{"formula": "aluminium nitride", "sg": "P6_3/mmc", "case": "+1.5% uniaxial strain along [11-20], other dimensions held", "xc": "GGA-PBE", "remark": "doubtful", "me* [mₑ]": 0.31}
{"formula": "Cs3ZnCl5", "sg": "I4/mcm", "xc": "GGA-PBE", "me* [mₑ]": 0.43}
{"formula": "defect chalcopyrite CdAl2Te4", "sg": "I-4", "case": "-1.5% biaxial strain in the (001) plane", "xc": "r2SCAN+rVV10", "me* [mₑ]": 0.30}
{"formula": "LiNbS3", "sg": "R3c", "xc": "GGA-PBE", "me* [mₑ]": 0.64}
{"formula": "Sr2HfPbO6", "sg": "Fm-3m", "xc": "r2SCAN meta-GGA", "remark": "doubtful", "me* [mₑ]": 0.34}
{"formula": "CdInAlO4", "sg": "R3m", "case": "+1.5% biaxial strain in the (0001) plane", "xc": "GGA-PBEsol", "me* [mₑ]": 0.21}
{"formula": "BaSrZr2O6", "sg": "P4/mmm", "case": "at 3 GPa", "xc": "DFT-LDA", "me* [mₑ]": 0.46}
{"formula": "Pb4SSeTe2", "sg": "Pmm2", "case": "-1.6% biaxial strain in the (010) plane", "xc": "GGA-PBE", "remark": "doubtful", "me* [mₑ]": 0.15}
{"formula": "CaB2PtO6", "sg": "R-3", "case": "+0.5% biaxial strain in the (10-10) plane", "xc": "PW91", "remark": "doubtful", "me* [mₑ]": 2.81}
{"formula": "cubic calcium tin oxide", "xc": "LDA (VWN)", "me* [mₑ]": 0.20}
{"formula": "scandium orthoaluminate", "sg": "R3c", "xc": "RPBE", "remark": "doubtful", "me* [mₑ]": 2.82}
{"formula": "titania", "sg": "Fm-3m", "case": "on the lattice of HfO2", "xc": "DFT-LDA", "me* [mₑ]": 0.80, "observed": "unstrained TiO2 (anatase, I41/amd): electron mass 1 m_e (single crystal)"}